Formula & Functional & Remark & Mo self-interstitial migration energy along [1-50] [eV] \\
\hline
Mo self-diffusion along the Σ13 (510)[001] symmetric tilt grain boundary in bcc Mo & PBEsol & the same calculation in r2SCAN missed its lab check; may depend on the cell's width & 2.22 \\